DFT results

| compound | symmetry | case | theory | remark | result |
|---|---|---|---|---|---|
| RhCu2In | P4/mmm, No. 123 | uniaxially strained by +2.4% along [001], zero transverse strain | LDA | - | density of states within about 0.2 eV of the Fermi energy 0.229 states/eV per atom; average Fermi velocity 6.919 10⁵ m/s; energy difference ΔE with respect to the unstrained lattice 5.100 meV/atom; σ (uniaxial, tension positive) 5.252 GPa |
| MgScTiCSn | Pmmm, No. 47 | under uniaxial strain of +0.75% in the [010] direction | PBEsol | - | density of states within about 0.2 eV of the Fermi energy 0.590 states/eV per atom; energy difference ΔE with respect to the unstrained lattice 0.554 meV/atom; σ (uniaxial, tension positive) 1.347 GPa |
| 211 MAX phase V2AlC | - | - | r²SCAN+D3(BJ)-ATM | - | density of states within about 0.2 eV of the Fermi energy 0.535 states/eV per atom |
| TiWCoCu | Pmmm, No. 47 | under uniaxial strain of -1% in the [001] direction | HSE06 | - | density of states within about 0.2 eV of the Fermi energy 0.621 states/eV per atom; average Fermi velocity 4.613 10⁵ m/s |
| Hf2ZrTiN4 | Pmmm, No. 47 | - | TPSS | - | density of states within about 0.2 eV of the Fermi energy 0.359 states/eV per atom |
| ScRh2NiB | P4/mmm | -1.5% biaxial strain in the (110) plane | HSE06 | - | density of states within about 0.2 eV of the Fermi energy 0.037 states/eV per atom; energy difference ΔE with respect to the unstrained lattice 6.789 meV/atom; mean in-plane stress (negative in compression) -5.731 GPa |
| Hf2CuRh | P4/mmm | - | LDA | - | density of states within about 0.2 eV of the Fermi energy 0.984 states/eV per atom; average Fermi velocity 3.476 10⁵ m/s |
| RhIr4Al5 | P4/mmm, No. 123 | - | LDA | - | density of states within about 0.2 eV of the Fermi energy 0.227 states/eV per atom |
| CaAlF6 | Fm-3m, No. 225 | under uniaxial strain of +0.75% in the [111] direction | HSE06 | - | density of states within about 0.2 eV of the Fermi energy 1.220 states/eV per atom; energy difference ΔE with respect to the unstrained lattice 0.071 meV/atom; σ (uniaxial, tension positive) 0.166 GPa |
| Mg3Pt2Au | P4/mmm | +1.5% biaxial strain in the (110) plane | r²SCAN-L | - | density of states within about 0.2 eV of the Fermi energy 0.257 states/eV per atom; energy difference ΔE with respect to the unstrained lattice 3.485 meV/atom; mean in-plane stress (negative in compression) 2.373 GPa |
| AuCu I | - | - | r²SCAN | - | density of states within about 0.2 eV of the Fermi energy 0.278 states/eV per atom; average Fermi velocity 9.905 10⁵ m/s |
| ZrMo3CN3 | P3m1, No. 156 | at the lattice parameters of TiMo3CN3 | HSE06 | - | density of states within about 0.2 eV of the Fermi energy 0.292 states/eV per atom |
| NiSn | P6_3/mmc, No. 194 | - | HSE06 | - | density of states within about 0.2 eV of the Fermi energy 0.387 states/eV per atom; average Fermi velocity 9.613 10⁵ m/s |
| NbS | P-6m2, No. 187 | - | PBEsol | - | density of states within about 0.2 eV of the Fermi energy 0.602 states/eV per atom; average Fermi velocity 5.805 10⁵ m/s |
| BaLuCu2Ge2 | P-3m1, No. 164 | - | MS2 | - | density of states within about 0.2 eV of the Fermi energy 0.425 states/eV per atom |
| TaTi2Mo3 | P4/mmm, No. 123 | - | MS-B86bl | - | density of states within about 0.2 eV of the Fermi energy 1.517 states/eV per atom |
| Ti2CAs | R3m, No. 160 | - | rVV10 | - | density of states within about 0.2 eV of the Fermi energy 0.661 states/eV per atom; average Fermi velocity 3.570 10⁵ m/s |
| SrCu | R-3m, No. 166 | uniaxially strained by -3% along [0001], zero transverse strain | r²SCAN | - | density of states within about 0.2 eV of the Fermi energy 0.537 states/eV per atom; average Fermi velocity 5.076 10⁵ m/s; energy difference ΔE with respect to the unstrained lattice 3.427 meV/atom; σ (uniaxial, tension positive) -1.198 GPa |
| BaRuAs | P4/nmm | +2% biaxial strain in the (001) plane, other dimensions held | WC | doubtful: it relaxed to a cell whose proportions differ from the given one's by over 8% | density of states within about 0.2 eV of the Fermi energy 0.740 states/eV per atom; energy difference ΔE with respect to the unstrained lattice 10.18 meV/atom; mean in-plane stress (negative in compression) 2.941 GPa |
| Ta2WRu2 | I4mm, No. 107 | at the lattice parameters of Ta2WMo2 | HSE06 | - | density of states within about 0.2 eV of the Fermi energy 0.809 states/eV per atom |
| TaW4 | R-3m, No. 166 | -1% isotropic strain within the (11-20) plane | OFR2 | - | density of states within about 0.2 eV of the Fermi energy 0.382 states/eV per atom; energy difference ΔE with respect to the unstrained lattice 4.972 meV/atom; mean in-plane stress (negative in compression) -5.039 GPa |
| AgHgBi2As2 | Pm | - | r²SCAN | - | density of states within about 0.2 eV of the Fermi energy 0.344 states/eV per atom |
| MgPd2Ga | P4/mmm | - | SOGGA | - | density of states within about 0.2 eV of the Fermi energy 0.451 states/eV per atom; average Fermi velocity 6.307 10⁵ m/s |
| Nd2Ru2GeSi | P4mm, No. 99 | P = 4 GPa | HSEsol | - | density of states within about 0.2 eV of the Fermi energy 0.518 states/eV per atom; near-EF spin polarization -20.06 %; highest spin magnetic moment among all atomic sites 3.128 μB |
| TaW2B6 | R-3m, No. 166 | under uniaxial strain of -0.5% in the [11-20] direction | mBEEF | - | density of states within about 0.2 eV of the Fermi energy 0.298 states/eV per atom; energy difference ΔE with respect to the unstrained lattice 0.359 meV/atom; σ (uniaxial, tension positive) -2.681 GPa |
| In2NSb | Pmc2_1, No. 26 | - | WC | - | density of states within about 0.2 eV of the Fermi energy 0.244 states/eV per atom |
| HfZrC2 | Pmmn | - | WC | - | density of states within about 0.2 eV of the Fermi energy 0.146 states/eV per atom |
| La3FeBi | R3m | +2% biaxial strain in the (0001) plane, other dimensions held | vdW-DF3-opt1 | - | density of states within about 0.2 eV of the Fermi energy 0.884 states/eV per atom; energy difference ΔE with respect to the unstrained lattice 8.568 meV/atom; mean in-plane stress (negative in compression) 2.423 GPa |
| HfZrV2Ge2 | I4mm, No. 107 | - | r²SCAN+SOC | - | density of states within about 0.2 eV of the Fermi energy 0.476 states/eV per atom |
| TaWRu4Pt2 | C2/m | - | MS-PBEl | - | density of states within about 0.2 eV of the Fermi energy 0.634 states/eV per atom |
| AuZn5 | P-62m | -0.5% biaxial strain in the (0001) plane | BEEF-vdW | - | density of states within about 0.2 eV of the Fermi energy 0.249 states/eV per atom; energy difference ΔE with respect to the unstrained lattice 0.317 meV/atom; mean in-plane stress (negative in compression) -0.627 GPa |
| Sn2S2SeTe | P3m1, No. 156 | at the lattice parameters of Ti2S2SeTe | LDA | - | density of states within about 0.2 eV of the Fermi energy 0.317 states/eV per atom |